otherwise bare GaP(110) surface, reaction AsH2C(CH3)3(g) + CH3* → AsHC(CH3)3* + CH4(g) (exchange with a surface group; the molecule's H atom bonds to the surface group's C atom, and the rest of the molecule stays on the surface) at a surface Ga atom, a neighbouring P is H-terminated, 1.25 nm² supercell | r²SCAN+rVV10 (remark: not checked against measurements) | adsorption energy before reaction (negative if bound) -1.06 eV | reaction energy (from the separated reactants to the separated products) -0.67 eV | reaction energy (from the separated reactants to the adsorbed products, before desorption) -0.93 eV | desorption energy of the gaseous product 0.26 eV
V_O near the HfSiO₄/Si(001) interface, 0.7 Å deep in amorphous HfSiO₄, measured from interface 2, the lower (001) face of Si, at a site with 2 Hf and 1 Si nearest neighbours | r2SCAN (remark: one site in one model; one charge is only metastable; the same calculation in HSE06 missed its lab check) | transition level above valence band of Si (+1/0) -0.39 eV
Y atom occupying the B lattice site of a freestanding h-BN single layer | HSE06 | most stable charge with Fermi level in mid gap 0.00 e | highest stable charge 0.00 e | lowest stable charge -1 e
adsorbed gold atom on freestanding single-layer WSe₂ (2H phase) under a biaxial tensile strain of 4% | rev-vdW-DF2 (remark: its spin or shape changed in this method; not checked against measurements) | formation energy when neutral (from fcc Au) 2.48 eV